First-principles data

β-silicon nitride (P63/m), Ti–vacancy defect pair (Ti_{Si}–Vac_{N}), q = -2, S = 1/2, 3-fold coordinated N site with a mean Si–N distance of 1.74 Å, approximate Cs symmetry; hybrid DFT (HSE06); total nitrogen spin population: 0.08 electrons; total silicon spin population: 0.09 electrons; total titanium spin population: 0.83 electrons